Calculated properties

Formula & System & Method & Remark & Hf 4f7/2 core ionization energy (relative to the vacuum level of the surface with no adsorbate, calibrated using one experimental peak) [eV] \\
\hline
hydroxylated m-HfO$_2$($\bar{1}$11) termination (per nm²: 2.3 terminal OH, 2.3 μ-OH, 2.3 H$_2$O) & surface Hf atom (bonded to 6 O, and to O of the adsorbate; 1.9 Å below the adsorbate-free surface's top heavy atom) beside intact adsorbed acetic acid, adsorbed at an areal density of 0.76/nm² & r²SCAN ΔSCF on r²SCAN+rVV10 geometries & its lab check passed, but had no case like this; its calibration, in a metal, may not carry over; at best metastable, as a reacted form is lower; less sure for a transition metal in a compound & 21.22 \\